## SeTeW in P6<sub>3</sub>mc, hexagonal, two-dimensional structure, 1 layer
PET-OMAD-S+D3(BJ) (machine-learned potential) results
ΔH<sub>f</sub>: -0.08 eV/atom

## BN in P-6m2
GGA-PBEsol results
remark: doubtful: it includes the strain energy of another functional's geometry
ΔH<sub>f</sub>: -1.32 eV/atom
experiment: BN (phase not stated): formation enthalpy = -252 kJ/mol (298 K)

## Ru2Pt in Immm
SevenNet-l3i5 (machine-learned potential) results
ΔH<sub>f</sub>: 0.02 eV/atom

## LaPb<sub>2</sub>Sn in P4/mmm, tetragonal
GGA-PBE results
ΔH<sub>f</sub>: -0.50 eV/atom